When slip by 1/2[1-10] on (111) in Cu3Pt (space group Pm-3m) (between atomic planes 2.13 Å apart) is calculated with LDA on r²SCAN geometries (remark: not checked against measurements), the unstable stacking energy, atoms relaxed laterally as well as along the fault normal is 326 mJ/m².
We ran r²SCAN molecular dynamics on one impact of a neutral 6.8 eV Xe atom on uncovered Pt(111) substrate (45° off-normal incidence, aimed along a line 0.97 Å from one top-layer Pt atom and 1.34 Å from another, substrate temperature 0 K, depths relative to the highest substrate atom, negative above it) (remark: one trajectory, not a mean) and found that its projectile–nearest-atom separation at 129 fs is 2.22 angstrom, its projectile–nearest-atom separation at 135 fs is 2.23 angstrom, its projectile–nearest-atom separation at 193 fs is 3.15 angstrom, its projectile–nearest-atom separation at 246.9 fs is 3.47 angstrom, its projectile–nearest-atom separation at 273.8 fs is 3.79 angstrom and its projectile–nearest-atom separation at 327.9 fs is 4.69 angstrom.
When an In atom (bonded to 6 O; 3.20 Å from the defect) at an O vacancy (charge +2; the missing O was bonded to 1 In and 2 Ga; nearest metals Ga at 1.8 Å, In at 2.3 Å, Ga at 2.7 Å, Ga at 2.8 Å and In at 3.2 Å) in indium gallium oxide (amorphous, 1 In per 1 Ga) is calculated with HSE06 on r²SCAN geometries (remark: such values missed their lab check, which had only other elements; a learned potential made the glass; includes a lasting rearrangement of the glass), the ¹¹⁵In quadrupolar coupling constant C_Q is 165 MHz.
When the gas-phase reaction InMe2(NHMe) → InMe2 + NHMe is calculated with a collision-limit estimate on ωB97M-V//PBE0-D3(BJ) (remark: not checked against measurements), the upper bound on log10(k∞/s⁻¹) at 200 °C is -12.9, the upper bound on log10(k∞/s⁻¹) at 300 °C is -7.3 and the upper bound on log10(k∞/s⁻¹) at 400 °C is -3.4.
We ran PW6B95-D3(BJ)//ωB97X-D3(BJ) on the gas-phase reaction TiBr4 + CH3OH → Ti(CH3O)Br3 + HBr (remark: the same calculation in ωB97M-V missed its lab check on activation energies) and found that its 298 K activation enthalpy for the singlet channel measured from the separated-reactant asymptote is 23.4 kJ/mol.
We ran r²SCAN-D4//ωB97X-D3(BJ) on gaseous Al(nBu)Cl2 (name: butyldichloroaluminium) and found that its ionization energy (adiabatic) is 8.85 eV.
When V_O near the a-SiO2/a-InGaZnO4 interface (0.1 Å into the amorphous SiO2 from interface 2, total charge 0, reaction: the O vacancy + H2 → 2 H on its cations) is calculated with HISS (remark: one path at one site in one model; not checked against measurements), the initial-state energy relative to the isolated neutral site and gas-phase H2 is 0.41 eV, the transition-state energy relative to the isolated neutral site and gas-phase H2 is 1.81 eV and the energy of the final state with respect to the neutral site plus free H2 is -0.62 eV.
When P21/c HfO2 (on a (011) polar-phase template at +3% epitaxial strain, each phase in its own minimum-energy orientation) is calculated with PBEsol (remark: not checked against measurements), the energy referenced to the polar Pca21 film is -23.6 meV per formula unit.
We ran r²SCAN (VASP) on Zr substituting for Ru at an intrinsic stacking fault (ISF) on (111) in Ru (space group #225) and found that its Bader charge on Zr at the site closest to the fault plane is 1.5 e, its minimum Zr–Ru separation for the site nearest the fault plane is 2.711 angstrom, its off-site shift Δr(Zr) at the site closest to the fault is 0.04 angstrom, its Bader charge of Zr far from the fault is 1.6 e, its shortest Zr–Ru bond length far from the fault is 2.754 angstrom and its off-center displacement of Zr far from the fault is 0.00 angstrom.
When a Cl atom (in Cl2HOZr; bonded to Zr; one of 2 alike) of the adsorbed product of the step O-ZrCl3* + H2O → O-ZrCl2(OH)* + HCl (earlier: ZrCl4 binds at O-H and loses Cl as HCl) on α-cristobalite SiO2(101) with 4.9 single silanols per nm² (coverage 0.61 per nm²) is calculated with HSE06 ΔSCF on r²SCAN+rVV10 geometries (remark: not checked against measurements; the product may have lower forms), the chemical shift ΔEb of the chlorine 2p3/2 binding energy relative to chlorine bonded to zirconium in ZrCl4 vapour is -1.81 eV.
We ran r²SCAN on Nb impurity at the Sigma 3 (111) symmetric tilt boundary about [1-10] in bcc Mo (solute concentration at the boundary of 1 atom/0.69 nm²) (remark: only its sign was checked against measurements) and found that its solute-induced change in the work of separation per solute atom in the Rice-Wang model, lowest-energy site on either fracture surface (negative = embrittling) is -0.04 eV and its change in work of separation per area, solute in the most favourable surface site on either side of the fracture is -0.01 J/m2.
We ran scalar-relativistic r²SCAN on a neutral Be atom interacting with a neutral Hf atom in vacuum (lowest state found, positive when the dipole vector (− to +) points toward Hf) and found that its μ(R = 0.15 Å) is -0.01 D, its μ(R = 0.2 Å) is 0.01 D, its μ(R = 0.25 Å) is 0.09 D, its μ(R = 0.3 Å) is 0.01 D, its μ(R = 0.35 Å) is 0.42 D and its μ(R = 0.4 Å) is 0.60 D.
We ran r²SCAN with HSE06 band edges on Be on Y's site in cubic Y2O3 (space group Ia-3) (on the 8a site with 6 O neighbours at a mean 2.28 Å, with the pure elements as reservoirs) (remark: not checked against measurements) and found that its formation energy with the Fermi level at midgap is 5.50 eV and its thermodynamically stable charge state at EF = E_VBM + Eg/2 is -1 e.
When splitting of chemisorbed CH3O into adsorbed HCHO and a hydrogen adatom on Si-terminated C54-type TiSi2(111) is calculated with r²SCAN+rVV10//rev-vdW-DF2 (remark: the same calculation in rev-vdW-DF2 missed its lab check), the Ea from the adsorbed reactant is 1.42 eV.
We ran r²SCAN+rVV10 on ZrO2 with the monoclinic P21/c structure, N incorporated on 3.12% of anion sites, O-site vacancies (1.56%) providing charge compensation (pseudomorphic to the polar phase's (001) plane biaxially strained by -2%, adopting its own minimum-energy orientation, Zr32O61N2 cell) and found that its effective coordination number (ECN) of Zr is 6.6, its d_mean(Zr), bond length is 2.122 angstrom, its effective coordination number (ECN) of N is 3.8, its d_mean(N), bond length is 2.128 angstrom, its effective coordination number (ECN) of O is 3.4 and its d_mean(O), bond length is 2.122 angstrom.
When the gas-phase reaction SiMe3I → SiMe3 + I is calculated with ωB97M-V//PBE0-D3(BJ), the ΔH_diss(298 K) of the bond is 338.3 kJ/mol, the Gibbs free energy of reaction at 298 K and 1 bar is 298 kJ/mol, the Gibbs free energy of reaction at 500 K and 1 bar is 270 kJ/mol and the Gibbs free energy of reaction at 700 K and 1 bar is 243 kJ/mol.
We ran r²SCAN-D4/SMD//B3LYP-D4 on H3O⁺-assisted cleavage of the In–O bond by HF in water for the In(OH)2(H2O)-OIn(OH)2(H2O) cluster model of In2O3 (3 additional explicit water molecules, 1 M pre-associated etchant, alternative to the lowest pathway found, incoming group binds to the metal first) (remark: this method missed its lab check; the metal has fewer neighbors than in many solids, so may react far more easily than its film; the metal may hold too few waters; ωB97M-V's barriers on metals are below measured ones; forms with a further bridge, which can be much lower, were left out) and found that its Gibbs energy of activation at 25 °C taken as the largest increase from the reactants or any preceding minimum is 66.8 kJ/mol.
We ran r²SCAN on SiGe (F-43m) with P replacing 0.926% of the Si atoms (2.2×10²⁰ cm⁻³) (atomically ordered alloy, neutral dopants on a regular lattice, r2SCAN cell of the dopant-free crystal, SOC off) (remark: not checked against measurements) and found that its Fermi energy above the conduction band edge for jellium doping of the pure host to the same electron density is 0.105 eV.
We ran ωB97X-D3(BJ) on gaseous IrF4 (name: iridium tetrafluoride) and found that its ZPE is 0.246 eV, its lowest harmonic vibrational frequency is 125 1/cm and its maximum harmonic vibrational wavenumber is 735 1/cm.
When the reaction N(surface) + 3 HF(g) → 3 F(surface) + NH3(g) on initially bare β-Si3N4(10-10) surface after substitution of 3 F for each of 4.5 N atoms per nm² (periodic surface cell, 1.32 nm² in area) is calculated with RPBE//r²SCAN+rVV10 (remark: not checked against measurements; a rebuilt layer, which a real surface needn't reach), the coverage-averaged reaction energy, 0 → this coverage is -5.39 eV and the mean reaction energy between 3.0 nm⁻² and this coverage is -5.15 eV.
When Ga4NiLu (space group #63) (crystal structure from r2SCAN, cell edges a, c, b in order of increasing length) is calculated with HSE06 + Boltzmann transport with a constant relaxation time (remark: the same calculation in r2SCAN missed its lab check on Hall coefficients for a constant mean free path; so anisotropic that a polycrystal's value can lie far from the mean), the weak-field ordinary Hall coefficient at 295 K with the magnetic field along the a axis is 1.65 ×10⁻¹⁰ m³/C, the ordinary RH at 295 K (H ∥ b, low-field limit, negative if electron-like) is 1.95 ×10⁻¹⁰ m³/C, the low-field ordinary Hall coeff. (295 K, B ∥ c, n-type negative) is 0.691 ×10⁻¹⁰ m³/C and the directionally averaged low-field Hall coefficient R0 at T = 295 K is 1.43 ×10⁻¹⁰ m³/C.
We ran r²SCAN on an O atom (bonded to 2 In, 1 Ga and 1 Zn; 3.38 Å from the defect) at an O vacancy (charge 0; the missing O was bonded to 3 In; nearest metals In at 1.7 Å, In at 2.1 Å, In at 2.4 Å, Ga at 2.9 Å and Ga at 3.5 Å) in a-InGaZnO4 (cooling rate 3 K/ps) (remark: such values missed their lab check; a learned potential made the glass) and found that its ¹⁷O NMR quadrupolar coupling parameter C_Q is -1.82 MHz and its η (EFG) is 0.72.
We ran transition-state theory with Eckart tunneling on ωB97M-V//ωB97X-D3(BJ) on the gas-phase abstraction SiH3N(CH3)2 + H → SiH3N(CH2)(CH3) + H2 and found that its common logarithm of the high-pressure limiting rate coefficient in cm³ molecule⁻¹ s⁻¹ at 100 °C is -12.7, its common logarithm of the high-pressure limiting rate coefficient in cm³ molecule⁻¹ s⁻¹ at 200 °C is -12.3, its common logarithm of the high-pressure limiting rate coefficient in cm³ molecule⁻¹ s⁻¹ at 300 °C is -12.0 and its common logarithm of the high-pressure limiting rate coefficient in cm³ molecule⁻¹ s⁻¹ at 400 °C is -11.7.
When ZrO2 in the polar orthorhombic Pca2_1 structure with Y replacing 6.25% and Gd replacing 6.25% of the cations, charge-balanced by vacancies on 3.12% of the O sites (fully relaxed, single Zr28Y2Gd2O62 SQS) is calculated with r²SCAN+rVV10 (remark: a more distorted form of the stress-free polar phase is lower), the Bader charge of Y (average) is 2.25 e, the Bader charge of Zr (average) is 2.68 e, the Bader charge of Gd (average) is 2.22 e and the Bader charge of O (average) is -1.35 e.
When bare Cu(111) following sulfur adsorption, 18.2 × 10¹⁴ cm⁻² S added (periodic surface cell, 0.66 nm² in area) is calculated with RPBE//r²SCAN+rVV10 (remark: a rebuilt layer, which a real surface needn't reach; r2SCAN+rVV10 missed its lab check on level shifts), the vacuum level relative to the Fermi level is 5.39 eV and the work-function difference, modified minus unmodified surface is 0.73 eV.
We ran B2GP-PLYP-D3(BJ)//ωB97X-D3(BJ) on the gas-phase dissociative ionization e⁻ + BeBr → Be⁺ + Br + 2 e⁻ (remark: not checked against measurements) and found that its thermodynamic threshold energy at 0 K is 12.21 eV.
When an O atom (bonded to 3 In and 1 Zn at 1.95 to 2.28 Å) in amorphous In-Zn oxide (In:Zn = 1:1) (defect-free, quenched sample 2) is calculated with r²SCAN (remark: such values missed their lab check; a learned potential made the glass), the ¹⁷O NMR quadrupolar coupling parameter C_Q is -2.04 MHz and the η (EFG) is 0.89.
We ran r²SCAN+rVV10 on perovskite SrTiO3 with 1 Zr for Ti in 4 formula units ((001) film at -3% biaxial strain, space group P4, pseudocubic axes a ≤ b) (remark: not checked against measurements; for one orientation of the dopants) and found that its a is 3.834 angstrom, its b-axis lattice constant is 3.834 angstrom, its c-axis lattice constant is 4.084 angstrom, its V_cell/Z is 60.04 Å^3 and its average bond angle at the anions bridging octahedra is 166.6 deg.
When the gas-phase dissociative ionization e⁻ + (SiMe2O)3 → C5H15O3Si3 (SMILES C[Si]1O[Si](C)(C)O[Si](C)(C)O1) + CH3⁺ + 2 e⁻ (parent molecule: hexamethylcyclotrisiloxane) is calculated with PBE0-D3(BJ)//ωB97X-D3(BJ) (remark: not checked against measurements), the thermodynamic threshold energy at 0 K is 13.95 eV.
We ran rev-vdW-DF2//r²SCAN+rVV10 on the reaction GeH3CH3(g) → GeH2CH3* + H* (dissociative adsorption) at the two atoms of one dimer (bare Si and bare Si) on otherwise H-covered Si(001)-2×1 (2.36 nm² cell) (remark: r2SCAN+rVV10 missed its lab check on barriers) and found that its activation energy from the adsorbed state is 0.32 eV, its apparent activation energy (TS relative to the separated reactants) is -0.16 eV and its Ea,rev is 2.20 eV.
We ran r²SCAN-D4//ωB97X-D3(BJ) on the gas-phase reaction Hf(CH3O)3Cp + Si(NH2)4 → Hf(CH3O)3(NH2) + Si(NH2)3(cyclo[CHCHCHCHCH]) (second reactant: a molecular model of an amino group; surface modeled: silicon nitride) (remark: not checked against measurements; another of the model's groups binds in the highest saddle, which may lie too low) and found that its H(TS) − ΣH(isolated starting reactants) at 298 K for step 1 of 2 on the singlet path is 78.2 kJ/mol.
We ran B2GP-PLYP-D3(BJ)//ωB97X-D3(BJ) on the gas-phase dissociation GeMe(OH)2 → Ge(OH)2 + CH3 (remark: not checked against measurements) and found that its dissociation energy at 0 K is 0.96 eV.